{"compound": "Nb2Mn3Pt", "space_group": "P63/mmc", "method": "r²SCAN", "formation energy [eV/atom]": -0.11}